Rb2LiInCl6 (space group P4/mmm)
functional: DFT-PBEsol
crystal density: 3.111 g/cm³
average nearest-neighbour interatomic distance: 2.655 Å
lattice constant a: 5.095 Å
c lattice constant: 10.39 Å
average of the 4 shortest interatomic distances from the Rb site: 3.289 Å

ordered Mg0.2Hg0.4Zn0.4S (space group Imm2)
functional: DFT-r2SCAN
crystal density: 5.280 g/cm³
average nearest-neighbour interatomic distance: 2.393 Å
lattice constant a: 3.979 Å
b lattice parameter: 20.12 Å
c lattice constant: 5.629 Å
average of the 4 shortest interatomic distances from the Mg site: 2.429 Å

VCo2Ge (space group Fm-3m)
functional: DFT-PBE
crystal density: 8.350 g/cm³
average nearest-neighbour interatomic distance: 2.498 Å
lattice constant a: 5.770 Å
average of the 8 shortest interatomic distances from the Ge site: 2.498 Å

tungsten triselenide (WSe3) (space group P-1)
functional: DFT-PBEsol
crystal density: 7.758 g/cm³
average nearest-neighbour interatomic distance: 2.397 Å
lattice constant a: 6.190 Å
b lattice parameter: 6.268 Å
c lattice constant: 9.340 Å
average distance from the Se site to its first coordination shell: 2.456 Å

Zr3S (space group P6322)
functional: DFT-PBE
crystal density: 5.833 g/cm³
average nearest-neighbour interatomic distance: 2.474 Å
lattice constant a: 5.911 Å
c lattice constant: 5.754 Å
average of the 6 shortest interatomic distances from the S site: 2.474 Å

CSi2 (space group Cm)
functional: DFT-PBE
crystal density: 2.915 g/cm³
average nearest-neighbour interatomic distance: 1.836 Å
lattice constant a: 11.90 Å
b lattice parameter: 2.957 Å
c lattice constant: 9.720 Å
conventional unit cell angle β: 114.7 °

rock-salt zinc monoselenide
functional: DFT-PBEsol
crystal density: 6.526 g/cm³
average nearest-neighbour interatomic distance: 2.638 Å
lattice constant a: 5.277 Å
average of the 6 shortest interatomic distances from the Se site: 2.638 Å
experiment: ZnSe (cubic, F-43m): density = 5.266 g/cm³ (300 K)

Bi2RuAlO6 (space group I4/m)
functional: DFT (LDA)
crystal density: 9.603 g/cm³
average nearest-neighbour interatomic distance: 2.002 Å
lattice constant a: 5.341 Å
c lattice constant: 7.784 Å
average of the 6 shortest interatomic distances from the Ru site: 2.002 Å